Calculated properties

Task: estimate the r2SCAN+rVV10 result for GaN(101̄0) whose top Ga and N atoms carry one NH₂ and one H respectively, after adsorbing 1.0 HF per nm² (simulation cell with a 0.99 nm² cross-section parallel to the surface).
Answer: mean Bader charge before the modification (surface Ga bonded to 1 F of the added atoms) 1.69 e, mean Bader charge after the modification (surface Ga bonded to 1 F of the added atoms) 1.78 e, mean length of the intact back bonds to N before the modification (surface Ga bonded to 1 F of the added atoms) 1.954 Å and mean length of the intact back bonds to N after the modification (surface Ga bonded to 1 F of the added atoms) 1.924 Å

Q: What does r2SCAN+rVV10 give for the initially bare anatase TiO₂(001) surface at an adsorbed HCl coverage of 10.9 nm⁻² (simulation cell with a 1.28 nm² cross-section parallel to the surface) (remark: a rebuilt layer, which a real surface needn't reach; the starting surface has a lower form)?
A: The mean Bader charge before the modification (lifted surface Ti bonded to 4 Cl of the added atoms) is 2.29 e, the mean Bader charge after the modification (lifted surface Ti bonded to 4 Cl of the added atoms) is 2.16 e, the mean length of the intact back bonds to O before the modification (lifted surface Ti bonded to 4 Cl of the added atoms) is 1.968 Å and the mean length of the intact back bonds to O after the modification (lifted surface Ti bonded to 4 Cl of the added atoms) is 2.125 Å.

Q: What does r2SCAN+rVV10 give for the reconstructed C54 TiSi₂(001) slab with 0.6 O per nm² adsorbed (simulation cell with a 1.57 nm² cross-section parallel to the surface) (remark: a rebuilt layer, which a real surface needn't reach)?
A: The mean Bader charge before the modification (surface Ti bonded to 1 O of the added atoms) is 1.18 e, the mean Bader charge after the modification (surface Ti bonded to 1 O of the added atoms) is 1.35 e, the mean length of the intact back bonds to Si, Ti before the modification (surface Ti bonded to 1 O of the added atoms) is 2.649 Å and the mean length of the intact back bonds to Si, Ti after the modification (surface Ti bonded to 1 O of the added atoms) is 2.697 Å.

Q: What does r2SCAN+rVV10 give for H-terminated Si(111) (one H per top Si atom) with 3.5 H per nm² additionally adsorbed (simulation cell with a 1.15 nm² cross-section parallel to the surface) (remark: a rebuilt layer, which a real surface needn't reach)?
A: The mean Bader charge before the modification (lifted surface Si bonded to 1 H of the added atoms) is 0.67 e and the mean Bader charge after the modification (lifted surface Si bonded to 1 H of the added atoms) is 2.07 e.